Computed values

CaRuZn (Imma, orthorhombic)
functional: r2SCAN+SOC
density of states within about 0.2 eV of the Fermi energy: 0.539 states/eV per atom

Sc5In3N8 (R-3m, rhombohedral)
functional: PBEsol
single-crystal elastic constant C13: 101.7 GPa
single-crystal elastic constant C33: 378.1 GPa
single-crystal elastic constant C44: 97.58 GPa
polycrystalline Poisson's ratio ν (Hill average): 0.249
polycrystalline longitudinal sound velocity: 7.729 km s⁻¹
S-wave velocity of the polycrystalline material: 4.468 km s⁻¹

In2AlBN4 (I-4, tetragonal), +1% uniaxial strain along [110]
functional: PBEsol+D3(BJ)
strain energy per atom: 0.867 meV per atom
uniaxial stress (tension positive): 2.510 GPa

CaMg5Se6 (C2/m, monoclinic), -0.5% biaxial strain in the (100) plane
functional: r2SCAN
strain energy per atom: 0.453 meV per atom
mean in-plane stress σ∥ (positive = tensile): -0.685 GPa

ZrAg5O3 (P31m, trigonal)
functional: LDA
formation energy: -0.95 eV per atom

GeSb2S2Te2 (R3m, rhombohedral), +2.4% shear strain between [11-20] and [0001]
functional: rVV10
minimum optical phonon frequency ω_min at the Γ point (imaginary modes negative): 23.96 cm⁻¹

Ba2PdH4 (I4/mmm, tetragonal)
functional: DD-PBE0
calculated smallest direct gap: 2.659 eV

cotunnite hafnium oxide (Pnma, orthorhombic), +2.4% biaxial strain in the (001) plane
functional: RS-DDH
calculated smallest direct gap: 5.215 eV
expt.: unstrained HfO2 (phase not stated): smallest direct gap = 5.9 eV

vanadium diphosphide (VP2) (C2/m, monoclinic), -1.6% uniaxial strain along [001]
functional: HSE06
calculated band gap: 0.00 eV

Cd2La2CuAgP4 (Cm, monoclinic)
functional: PBEsol
ΘD (elastic): 285.9 K

Pb5Te3SSe (Cm, monoclinic)
functional: SevenNet-0 (machine-learned potential)
formation energy: -0.48 eV per atom

GaAl3N3P (Amm2, orthorhombic)
functional: LDA
remark: doubtful: it includes the strain energy of another functional's geometry
formation energy: -1.15 eV per atom

Ti2Pt (I4/mmm, tetragonal)
functional: rev-vdW-DF2
atomic volume: 15.8 A^3/atom

aluminum nitride (AlN) (P4_2/mnm, tetragonal), +3% uniaxial strain along [110], other dimensions held
functional: HSE06+BSE
index of refraction at 589 nm (excitons included): 2.193
expt.: unstrained AlN (wurtzite, P63mc): refractive index = 2.2 (300 K)

Zr3Te (Pm-3n, cubic)
functional: SCAN
remark: doubtful: it includes the strain energy of another functional's geometry
formation energy: -0.44 eV per atom

Zr4NiCu (I422, tetragonal)
functional: mBEEF
atomic volume: 18.3 A^3/atom

HfTaAl (Ima2)
functional: r2SCAN+D3(BJ)-ATM+SOC
density of states within about 0.2 eV of the Fermi energy: 0.419 states/eV per atom

MgHg2S3 (Immm, orthorhombic)
functional: MACE-MPA-0 (machine-learned potential)
atomic volume: 20.8 A^3/atom

VSn (I4/mmm)
functional: PET-OMAD-S (machine-learned potential)
formation energy: -0.07 eV per atom

monocalcium aluminate (CaAl2O4) (P2_1/m, monoclinic)
functional: r2SCAN+D3(BJ)
formation energy: -3.38 eV per atom
expt.: CaAl2O4 (P21/c): formation enthalpy = -2327 kJ/mol, or -3.445 eV/atom (298 K)

Sr2Cu2PAs (P-6m2, hexagonal)
functional: PBEsol
minimum optical phonon frequency ω_min at the Γ point (imaginary modes negative): 87.32 cm⁻¹

TaWAl (Fmm2, orthorhombic)
functional: PBEsol
atomic volume: 16.2 A^3/atom

Ti4N4At3Br (Fmm2, orthorhombic)
functional: vdW-DF2
atomic volume: 23.4 A^3/atom

KCoO2 (P4/nmm, tetragonal), -2% biaxial strain in the (001) plane
functional: PBEsol
remark: not the ground state
largest atomic spin magnetic moment: 2.643 μB
strain energy per atom: 6.391 meV per atom
mean in-plane stress σ∥ (positive = tensile): -3.586 GPa